Calculated properties

Task: estimate the PBEsol result for Cs4F2ICl in P4/mbm.
Answer: energy relative to the ordered P4/m structure 9.759 meV per atom